According to rev-vdW-DF2, out-diffusion of O toward the Si-terminated hexagonal MoSi$_2$(10$\bar{1}$1) surface (O coverage 5.6 atoms/nm² (4 per cell), most weakly bound atom moving from its most stable subsurface site (depth ≤ 2.15 Å) to its most stable surface site, the rest staying adsorbed) (remark: not checked against measurements; the saddle leads to a state with a displaced host atom; not the effective barrier, as the route passes a lower minimum that would trap the atom) has an energy of the saddle point relative to the starting site, without zero-point energy of 0.16 eV.